Simulation summary

Q: What does DFT (r2SCAN) give for CoRu$_3$Sb$_9$Te$_3$ [R$\bar{3}$]?
A: The ΔE$_f$ is -0.26 eV per atom.

Q: What does DFT (r2SCAN) give for Mn$_4$FeAl$_5$Si$_5$ [I4mm]?
A: The ΔE$_f$ is -0.28 eV per atom.

Task: estimate the DFT (r2SCAN) result for La$_2$Pd$_3$Si$_5$ [Ibam].
Answer: ΔE$_f$ -0.87 eV per atom

Task: estimate the rev-vdW-DF2 result for Hg$_5$S$_4$O$_{14}$ [C2].
Answer: ΔE$_f$ -0.99 eV per atom